Computed values

We ran r²SCAN on neutral lithium in an interstitial position in Cd₅S₂SeTe₂ in No. 8 (supercell size: 30 atoms, reference: pure elements) and found that its formation energy is -0.32 eV.
When the neutral zirconium vacancy in ZrTi₂N₃ in No. 164 (supercell size: 24 atoms, reference: pure elements) is calculated with LDA (remark: doubtful: it includes the strain energy of another functional's geometry), the formation energy is 3.74 eV.